Calculated properties

DLPNO-CCSD(T)/CBS//B3LYP-D4 plus ωB97M-V/SMD solvation run on Si–Cl bond-breaking reaction between the F⁻ anion and SiCl3-Cl with water as solvent, microsolvated by 3 extra waters, 1 mol/L etchant, associative route (remark: this method missed its lab check; in ωB97M-V/SMD it lies below a neighboring minimum, so is no barrier from that side) finished: Gibbs energy of the first transition state relative to the separated reactants (Si-F forms, 25 °C) = 44.0 kJ/mol
LC-ωPBE-D3(BJ)/SMD//B3LYP-D4 run on the aqueous oxidation of the Ge-Si bond of Ge(SiH3)(OH)2-SiH3 (a cluster model of SiGe) by H2O2 with H3O⁺, 3 further explicit waters, etchant at 1 mol/L, its parts already together, multistep oxidation (remark: this method missed its lab check; in ωB97M-V/SMD it lies below a neighboring minimum, so is no barrier from that side) finished: Gibbs energy of the first transition state relative to the separated reactants (Si-O forms and 2 H transfers, 25 °C) = 72.5 kJ/mol
ωB97M-V/C-PCM//B3LYP-D4 run on the aqueous cleavage of the Ge-Sn bond of GeH2(OH)-SnH3 (a cluster model of GeSn) by HF2⁻, 3 further explicit waters, etchant at 1 mol/L, direct path with no adduct (remark: this method missed its lab check; no saddle was found, so a constrained structure stands in for it) finished: Gibbs energy of the first transition state relative to the separated reactants (Ge-F forms and Ge-Sn breaks, 25 °C) = 98.8 kJ/mol
ωB97M-V/C-PCM//B3LYP-D4 run on ring opening of SiF2O(SiH2O), a cluster model of strained SiO2, by HF2⁻ in aqueous solution at the Si–O bond of SiF2-O, microsolvated by 3 extra waters, 1 mol/L etchant, associative route (remark: this method missed its lab check; no saddle was found, so a constrained structure stands in for it) finished: Gibbs energy of the first transition state relative to the separated reactants (Si-O forms, 25 °C) = 35.3 kJ/mol
r²SCAN-D4/SMD//B3LYP-D4 run on the aqueous cleavage of the Si-N bond of SiF3-NHSiH3 (a cluster model of silicon nitride) by water (helped by H3PO4), 3 further explicit waters, etchant at 1 mol/L, associative path (remark: this method missed its lab check; no saddle was found, so a constrained structure stands in for it) finished: Gibbs energy of the first transition state relative to the separated reactants (Si-O forms, 25 °C) = 23.5 kJ/mol, Gibbs energy of the sixth transition state relative to the separated reactants (Si-N breaks, 25 °C) = -5.4 kJ/mol
LC-ωPBE-D3(BJ)/SMD//B3LYP-D4 run on aqueous oxidation of the Si-Si bond of Si(OSiH3)2(SiH3)-SiH3 (a cluster model of silicon under its native oxide) by H2O2, 3 additional explicit water molecules, 1 M etchant, stepwise oxidation (remark: this method missed its lab check; in ωB97M-V/SMD it lies below a neighboring minimum, so is no barrier from that side) finished: Gibbs energy of the first transition state relative to the separated reactants (Si-O forms and H transfer, 25 °C) = 66.9 kJ/mol
r²SCAN-D4/SMD//B3LYP-D4 run on Si-N bond breaking by aqueous NH4⁺/HF2⁻ etchant in the Si nitride model cluster SiF3-NHSiH3, microsolvated by 3 additional H2O, c(preassociated etchant) = 1 mol/L, associative path (remark: this method missed its lab check; the vibrations don't confirm a saddle) finished: Gibbs energy of the first transition state relative to the separated reactants (Si-F forms, 25 °C) = 27.4 kJ/mol
PBE0-D3(BJ)/SMD//B3LYP-D4 run on Ge–O bond cleavage in Ge(OH)F2-OGe(OH)3 (a cluster model of GeO2) by OH⁻ in aqueous solution, microsolvated by 3 extra waters, 1 mol/L etchant, associative route (remark: this method missed its lab check; in ωB97M-V/SMD it lies below a neighboring minimum, so is no barrier from that side) finished: Gibbs energy of the first transition state relative to the separated reactants (Ge-O forms, 25 °C) = -19.3 kJ/mol, Gibbs energy of the second transition state relative to the separated reactants (H transfer, 25 °C) = -21.1 kJ/mol, Gibbs energy of the third transition state relative to the separated reactants (2 H transfers, 25 °C) = -38.0 kJ/mol
ωB97M-V/C-PCM//B3LYP-D4 run on the aqueous cleavage of the Si-O bond of SiF3-OSi(OH)F2 (a cluster model of SiO2) by F⁻, 3 further explicit waters, etchant at 1 mol/L, associative path (remark: this method missed its lab check; no saddle was found, so a constrained structure stands in for it) finished: Gibbs energy of the first transition state relative to the separated reactants (Si-O forms and 2 H transfers, 25 °C) = 5.7 kJ/mol
PBE0-D3(BJ)/SMD//B3LYP-D4 run on Ge–Si bond cleavage in GeH2(SiH3)-SiH3 (a cluster model of SiGe) by OH⁻ in aqueous solution, microsolvated by 3 additional H2O, c(etchant) = 1 mol/L, direct path without an adduct (remark: this method missed its lab check; no saddle was found, so a constrained structure stands in for it) finished: Gibbs energy of the first transition state relative to the separated reactants (Ge-O forms, Ge-Si breaks and H transfer, 25 °C) = 125.1 kJ/mol
ωB97M-V/SMD//B3LYP-D4 run on aqueous oxidation of the Si-H bond of Si(OSiH3)2(SiH3)-H (a cluster model of silicon's native oxide) by H2O2, 3 additional explicit water molecules, 1 M etchant, stepwise oxidation (remark: this method missed its lab check; in ωB97M-V/SMD it lies below a neighboring minimum, so is no barrier from that side) finished: Gibbs energy of the first transition state relative to the separated reactants (Si-O forms and H transfer, 25 °C) = 63.2 kJ/mol
PBE0-D3(BJ)/SMD//B3LYP-D4 run on aqueous oxidation of the Si-Si bond of SiF-Si at a corner of a ten-atom cage cut from silicon and capped with H, as on a (111) face (a cluster model of silicon) by H2O2, 3 additional explicit water molecules, 1 M etchant, stepwise oxidation (remark: this method missed its lab check; in ωB97M-V/SMD it lies below a neighboring minimum, so is no barrier from that side) finished: Gibbs energy of the first transition state relative to the separated reactants (Si-O forms and H transfer, 25 °C) = 61.9 kJ/mol
LC-ωPBE-D3(BJ)/SMD//B3LYP-D4 run on Si(GeH3)(OH)2-H + H2O2 reaction (aqueous Si-H oxidation, cluster model of SiGe), 3 additional explicit water molecules, 1 M etchant, stepwise oxidation (remark: this method missed its lab check; in ωB97M-V/SMD it lies below a neighboring minimum, so is no barrier from that side) finished: Gibbs energy of the first transition state relative to the separated reactants (Si-O forms and H transfer, 25 °C) = 71.8 kJ/mol
LC-ωPBE-D3(BJ)/SMD//B3LYP-D4 run on Si-N hydrolysis step in acidic wet etching of SiCN (modeled by the Si(OH)3-NHSi(CH3)3 cluster) with aqueous H3O⁺, microsolvated by 3 extra waters, 1 mol/L etchant, associative route (remark: this method missed its lab check; the vibrations don't confirm a saddle) finished: Gibbs energy of the first transition state relative to the separated reactants (Si-O forms, 25 °C) = 26.8 kJ/mol
PBE0-D3(BJ)/SMD//B3LYP-D4 run on the aqueous oxidation of the Ge-H bond of GeH(SiH3)(OH)-H (a cluster model of SiGe) by HO2⁻, 3 further explicit waters, etchant at 1 mol/L, multistep oxidation (remark: this method missed its lab check; no saddle was found, so a constrained structure stands in for it) finished: Gibbs energy of the first transition state relative to the separated reactants (Ge-O forms, 25 °C) = 23.6 kJ/mol
ωB97M-V/SMD//B3LYP-D4 run on splitting of the silicon–fluorine bond of Si(SiH3)3–F (a cluster mimicking silicon etched with a halogen) by OH⁻ in water, no further explicit waters, etchant at 1 mol/L, associative path (remark: this method missed its lab check; no saddle was found, so a constrained structure stands in for it; with so few waters the separated reactants lie too high, so the etchant seems too reactive) finished: Gibbs energy of the first transition state relative to the separated reactants (Si-O forms, 25 °C) = 20.2 kJ/mol
LC-ωPBE-D3(BJ)/SMD//B3LYP-D4 run on aqueous cleavage of the Si-O bond of SiF3-OSi(CH3)3 (a cluster model of a silylated oxide or low-k film) by F⁻, microsolvated by 3 extra waters, 1 mol/L etchant, associative route (remark: this method missed its lab check; no saddle was found, so a constrained structure stands in for it) finished: Gibbs energy of the first transition state relative to the separated reactants (Si-F forms, 25 °C) = 37.0 kJ/mol
ωB97M-V/C-PCM//B3LYP-D4 run on aqueous oxidation of the Si-Si bond of Si(OSiH3)(SiH3)2-SiH3 (a cluster model of silicon under its native oxide) by HO2⁻, 3 additional explicit water molecules, 1 M etchant, stepwise oxidation (remark: this method missed its lab check; in ωB97M-V/SMD it lies below a neighboring minimum, so is no barrier from that side) finished: Gibbs energy of the first transition state relative to the separated reactants (Si-O forms, 25 °C) = 20.5 kJ/mol
ωB97M-V/C-PCM//B3LYP-D4 run on reaction Si(OH)2F-OSiH3 + CH3COOH (aq, Si-O cleavage, SiO2 cluster model), microsolvated by 3 extra waters, 1 mol/L etchant, associative route (remark: this method missed its lab check; in ωB97M-V/SMD it lies below a neighboring minimum, so is no barrier from that side) finished: Gibbs energy of the first transition state relative to the separated reactants (Si-O forms and 2 H transfers, 25 °C) = 43.8 kJ/mol, Gibbs energy of the second transition state relative to the separated reactants (H transfer, 25 °C) = 70.2 kJ/mol
LC-ωPBE-D3(BJ)/SMD//B3LYP-D4 run on reaction of H3PO4 with GeF3–OSiH3 (model compound for oxidized SiGe) that cleaves the Ge–O linkage in aqueous solution, microsolvated by 3 extra waters, 1 mol/L etchant, associative route (remark: this method missed its lab check; no saddle was found, so a constrained structure stands in for it) finished: Gibbs energy of the first transition state relative to the separated reactants (Ge-O forms and H transfer, 25 °C) = 35.6 kJ/mol
r²SCAN-D4/SMD//B3LYP-D4 run on aqueous HO2⁻ etch step that breaks the Si-O bond of the SiO2 model cluster Si(OSiH3)F2-OSiH3 but not the etchant's O-O bond, microsolvated by 3 extra waters, 1 mol/L etchant, associative route (remark: this method missed its lab check; no saddle was found, so a constrained structure stands in for it) finished: Gibbs energy of the first transition state relative to the separated reactants (Si-O forms, 25 °C) = 25.7 kJ/mol
r²SCAN-D4/SMD//B3LYP-D4 run on the aqueous cleavage of the Si-O bond of Si(CH3)(OH)2-OSiH3 (a cluster model of a low-k organosilicate) by water (helped by H2PO4⁻), 3 further explicit waters, etchant at 1 mol/L, associative path (remark: this method missed its lab check; in ωB97M-V/SMD it lies below a neighboring minimum, so is no barrier from that side) finished: Gibbs energy of the first transition state relative to the separated reactants (Si-O forms and H transfer, 25 °C) = 61.7 kJ/mol, Gibbs energy of the second transition state relative to the separated reactants (Si-O breaks and H transfer, 25 °C) = 72.6 kJ/mol
LC-ωPBE-D3(BJ)/SMD//B3LYP-D4 run on aqueous reaction of water with the SiGe model cluster Ge(SiH3)(OH)2-SiH3 that breaks the Ge–Si bond, pure water, 3 explicit water molecules added, via the associative pathway (remark: this method missed its lab check; in ωB97M-V/SMD it lies below a neighboring minimum, so is no barrier from that side) finished: Gibbs energy of the first transition state relative to the separated reactants (Ge-O forms and 2 H transfers, 25 °C) = 99.0 kJ/mol, Gibbs energy of the third transition state relative to the separated reactants (2 H transfers, 25 °C) = 155.0 kJ/mol
ωB97M-V/C-PCM//B3LYP-D4 run on Si–Ge bond cleavage in SiHF2-GeH3 (a cluster model of SiGe) by HF2⁻ in aqueous solution, microsolvated by 3 extra waters, 1 mol/L etchant, associative route (remark: this method missed its lab check; in ωB97M-V/SMD it lies below a neighboring minimum, so is no barrier from that side) finished: Gibbs energy of the first transition state relative to the separated reactants (Si-F forms, 25 °C) = 22.3 kJ/mol, Gibbs energy of the fourth transition state relative to the separated reactants (H transfer, 25 °C) = -9.8 kJ/mol